Computed values

A Ga dopant on a Co site in Co3PtSi4 (R3, rhombohedral) (site fraction 1/12) was studied in DFT (PBE) (remark: doubtful: it includes the strain energy of another functional's geometry), where its substitution energy E_sub equals 3.23 eV.
A Bi dopant on a Ge site (site 1 of 3) in Ge3Si7 (Cm, monoclinic) (site fraction 1/9) was studied in DFT-LDA (remark: doubtful: it includes the strain energy of another functional's geometry), where its substitution energy E_sub equals 1.47 eV.
Within PBE+D3(BJ), a Br dopant on a Se site in NbMoS3Se (P3m1, trigonal) (site fraction 1/4) is found to have a substitution energy E_sub of -0.77 eV.
Within MACE-MPA-0 (machine-learned potential), a Bi dopant on a Sb site in Ge2SbGaTe4Se (P3m1, trigonal) (site fraction 1/4) (remark: doubtful: it includes the strain energy of another functional's geometry) is found to have a substitution energy E_sub of -0.16 eV.
Within DFT-LDA, an Al dopant on a Ge site in TaGe2 (P3_212, trigonal) (site fraction 1/18) (remark: doubtful: it includes the strain energy of another functional's geometry) is found to have a substitution energy E_sub of -0.25 eV.
Within PET-OMat-S (machine-learned potential), a Ga dopant on an Al site (site 5 of 6) in Ti2NbMoAl12 (Pmmm, orthorhombic) (site fraction 1/24) is found to have a substitution energy E_sub of -0.04 eV.
Within MACE-MPA-0 (machine-learned potential), an Al dopant on a Si site (site 2 of 2) in Ge3Si3N8 (C2, monoclinic) (site fraction 1/6) is found to have a substitution energy E_sub of 0.17 eV.
A Cu dopant on a Zn site in ZnMn2Se4 (I4_1/amd, tetragonal) (site fraction 1/4) was studied in SCAN (remark: doubtful: it includes the strain energy of another functional's geometry), where its substitution energy E_sub equals 0.74 eV.
Within rev-vdW-DF2, a Bi dopant on a Mo site (next to 6 Se) in MoSeTe (P-6m2, hexagonal) (site fraction 1/8) is found to have a substitution energy E_sub of 3.75 eV.
Te substituting for S in TaWSSe3 (P3m1) (1 in 4) was studied in rev-vdW-DF2, where its substitution energy E_sub equals 1.51 eV.
Within MACE-MPA-0+D3(BJ) (machine-learned potential), a P dopant on a S site in MoSTe (P-3m1, trigonal) (biaxially strained by -0.8% in the ordered crystal's own (0001) plane, 1 out of 8) is found to have a substitution energy E_sub of 1.25 eV.
Rb substituting for K in perovskite KMgF3 (Pm-3m) (1 in 7) was studied in DFT (PBE), where its substitution energy E_sub equals 0.23 eV.
A N dopant on an O site (site 1 of 4) in MgZn3O4 (Cm, monoclinic) ((11-20)-oriented, in-plane biaxial strain of -2.4%, 1 of 16 sites doped) was studied in DFT (PBEsol), where its substitution energy E_sub equals 5.68 eV.
A P dopant on a S site (4-fold site) in PbSbS2Br (C2/m, monoclinic) (site fraction 1/12) was studied in PET-OMAD-S+D3(BJ) (machine-learned potential), where its substitution energy E_sub equals 1.68 eV.
Within r2SCAN meta-GGA, a Cd dopant on a Ga site (site 2 of 2) in In2Ga2AlSb5 (C2, monoclinic) (site fraction 1/6) is found to have a substitution energy E_sub of 0.55 eV.
A P dopant on a Si site (site 2 of 2) in 4H-SiC (site fraction 1/16) was studied in PET-MAD-S 1.6 (machine-learned potential), where its substitution energy E_sub equals 0.84 eV.
An In dopant on a Zn site (site 3 of 3) in Mg2Zn3Te5 (Cm, monoclinic) (site fraction 1/9) was studied in r2SCAN meta-GGA (remark: doubtful: it includes the strain energy of another functional's geometry), where its substitution energy E_sub equals 1.07 eV.
Within DFT (PBE), Ge substituting for Si (site 2 of 2) in TaTi3Si4 (Pmmm) (1 in 16) (remark: doubtful: it includes the strain energy of another functional's geometry) is found to have a substitution energy E_sub of 0.32 eV.
Within r2SCAN meta-GGA, a Ge dopant on a Si site in willemite-II Si3N4 (site fraction 1/12) (remark: doubtful) is found to have a substitution energy E_sub of 2.54 eV.
A Sn dopant on a Zr site (next to 6 N) in HfZr2CN2 (P3m1, trigonal) (site fraction 1/8) was studied in DFT (PBEsol), where its substitution energy E_sub equals 6.07 eV.
Si substituting for N (next to 3 In and 3 Sc) in Sc2InN3 (P-3m1) (1 in 12) was studied in MACE-MPA-0 (machine-learned potential), where its substitution energy E_sub equals 4.51 eV.
Within DFT (PBEsol), Ta substituting for Th in ThGa2 (P6/mmm) (1 in 8) is found to have a substitution energy E_sub of 3.35 eV.
A Bi dopant on a Ti site in HfZrTi2N4 (P-1, triclinic) (site fraction 1/8) was studied in DFT-LDA (remark: doubtful: it includes the strain energy of another functional's geometry), where its substitution energy E_sub equals 8.85 eV.
Within DFT (PBEsol), Al substituting for Si (site 2 of 2) in HfSnSi2O8 (I-4m2) (1 in 6) (remark: doubtful) is found to have a substitution energy E_sub of 2.85 eV.
Br substituting for S (site 3 of 5) in Cd8S5Se3 (P3m1) (1 in 15) was studied in PBE+D3 (remark: doubtful: it includes the strain energy of another functional's geometry), where its substitution energy E_sub equals 0.60 eV.
Ru substituting for In (next to 3 As and 1 P) in CuPt-ordered In2PAs (R3m) (1 in 14) was studied in r2SCAN meta-GGA, where its substitution energy E_sub equals 1.92 eV.
Within r2SCAN+D3(BJ), a Bi dopant on a La site in KLaTi2O6 (Amm2, orthorhombic) (site fraction 1/4) (remark: doubtful: the cells may differ in a second way, such as a distortion that only some of them made, so their differences needn't come from the stated change) is found to have a substitution energy E_sub of 7.01 eV.
Within r2SCAN meta-GGA, an In dopant on a Cd site in NaCdP (P6_3mc, hexagonal) (site fraction 1/8) (remark: doubtful: it includes the strain energy of another functional's geometry) is found to have a substitution energy E_sub of 0.30 eV.
Within r2SCAN meta-GGA, O substituting for N (site 1 of 2) in Hf4CN3 (R-3m) (1 in 12) is found to have a substitution energy E_sub of -1.17 eV.
An Al dopant on a Ge site in GeSi2C2Sn (P3m1, trigonal) (site fraction 1/4) was studied in PET-MAD-S 1.6 (machine-learned potential), where its substitution energy E_sub equals 0.57 eV.
Within DFT (PBEsol), a N dopant on a C site in Zr2CS MAX phase (P6_3/mmc, hexagonal) (site fraction 1/8) is found to have a substitution energy E_sub of -1.56 eV.
Within DFT-LDA, a N dopant on a Se site (site 1 of 3) in nevskite (BiSe) (site fraction 1/18) (remark: doubtful: it includes the strain energy of another functional's geometry) is found to have a substitution energy E_sub of 1.98 eV.